{"compound": "Ca2MnFeSi2", "space_group": "P-4m2", "system": "Ni substituting for Fe, 1 in 4", "method": "PBE", "density of states N(E) averaged over approximately E_F ± 0.4 eV [states/eV per atom]": 0.652, "spin polarization P close to the Fermi level [%]": -15.19, "total spin moment per cell [Bohr magnetons]": 11.04, "maximum atom-resolved spin moment [Bohr magnetons]": 2.225}
{"compound": "Pd2Co3", "space_group": "I4/mmm", "method": "MEAM (force field)", "volume [Å³ per atom]": 12.5}
{"compound": "PdTeSe", "space_group": "P3m1", "system": "I at the Te position, I doping level: 16.7%", "method": "PBEsol", "a [angstrom]": 3.914, "unit-cell parameter c [angstrom]": 4.889, "⟨d⟩ from the doped site to its 3 NNs [angstrom]": 2.708, "relative variation of the volume per atom [%]": 1.175}
{"compound": "Ga2Ca", "space_group": "P63/mmc", "system": "neutral Ca vacancy, 24-atom supercell, Ga-rich conditions", "method": "PBE", "E_f [eV]": 0.49}
{"compound": "Cu2STe", "space_group": "P4mm", "system": "sheet, 1 layer", "method": "PBE+D3", "computed band gap [eV]": 0.00}
{"compound": "MgSnO2(100) slab", "space_group": "P4/nmm", "system": "film 9.3 angstroms in thickness", "method": "PBE+D3", "EA [eV]": 3.86}
{"compound": "ordered Mg0.5Cd0.5Se(10-10) slab", "space_group": "P63mc", "system": "film 7.5 angstroms in thickness", "method": "HSE06@PBE", "computed band gap [eV]": 2.24}
{"compound": "PdPtSe4", "space_group": "P21/c", "method": "PBE", "remark": "doubtful: it includes the strain energy of another functional's geometry", "formation energy per atom [eV atom⁻¹]": -0.22}